DFT results

formula & space group & method & result \\
\hline
Ti7C & R3m & DFT-PBEsol & ρ$_{ph}$(300 K) along the most conductive axis 50.92 micro-ohm cm; maximum-to-minimum directional resistivity ratio 5.12; Ziman resistivity ρ$_e$-ph at T = 77 K 11.29 micro-ohm cm; phonon-limited temperature coefficient of resistivity α (300 K) 0.36 % per K; Drude relaxation time at 300 K 7.6 fs; unscreened plasma energy ħω_p calculated with the PBEsol functional 3.03 eV \\
Hg$_3$Cs$_2$Se$_4$ & Ibam & r2SCAN+rVV10 & cell volume per atom 32.1 Å^3/atom \\
CaScNi2As2 & P63/mmc & r2SCAN, from the optical spectrum & intraband plasma frequency 3.55 eV \\
CsCl-type rhodium aluminide & - & phonons alone in r2SCAN, at 300 K & electron MFP at 300 K from r²SCAN 58.9 nm \\
Mn$_2$ScB$_4$ & Immm & DFT-r2SCAN & maximum local magnetic moment 2.54 μB; J$_s$ 0.00 T; spin polarization ratio at the Fermi energy (absolute value) 0.0 %; energy of the lowest non-ferromagnetic order relative to the ferromagnetic state -13 meV per magnetic atom \\
Sn$_3$Cd$_3$Lu$_2$ & R$\bar{3}$m & DFT (LDA) & cell volume per atom 21.8 Å^3/atom \\
HgTh & P4/mmm & DFT-r2SCAN & ρ$_{calc}$ 13.28 g/cc; energy above the lowest-energy combination of other phases 1 meV atom⁻¹; crystal binding energy relative to isolated atoms 3.49 eV/atom; electronic DOS g(E$_F$) 0.88 per eV per atom \\
BiBaO$_2$Cl & Cmcm & DFT-r2SCAN & ρ$_{calc}$ 6.22 g/cc; energy above the lowest-energy combination of other phases -58 meV atom⁻¹; crystal binding energy relative to isolated atoms 4.50 eV/atom \\